Simulation summary

6-cation-layer rutile (P42/mnm) GeO2(110) slab in vacuum, 2×1 cell, bare, doped with 1 Si for Ge per 36 Å² cell, dopants in the middle layers by one-shot HSE06 on r2SCAN+rVV10 orbitals and geometries (remark: not checked against measurements) -> solution energy (taking up α-cristobalite and giving off rutile GeO2) 0.840 eV per Si
polar o-phase (Pca21) ZrO2 (010) film with 6 layers of metal ions and vacuum on both sides, polar axis c, 2×1 cell, bare, doped with 1 Si for Zr per 54 Å² cell, dopants in the second cation layer by one-shot HSE06 on r2SCAN+rVV10 orbitals and geometries (remark: not checked against measurements) -> dissolution energy of SiO2 (α-cristobalite) with formation of monoclinic ZrO2 0.921 eV per Si
a free-standing (101) film of 6 cation layers cut from tetragonal (P42/nmc) Hf0.5Zr0.5O2, indexed on a 3.6 × 3.6 × 5.2 Å cell, Hf and Zr in alternate planes, 1×2 cell, bare, doped with 1 Si for Hf per 90 Å² cell, dopants in the second cation layer at the face with the lower vacuum level before doping by one-shot HSE06 on r2SCAN+rVV10 orbitals and geometries (remark: not checked against measurements) -> dissolution energy of SiO2 (α-cristobalite) with formation of monoclinic HfO2 0.776 eV per Si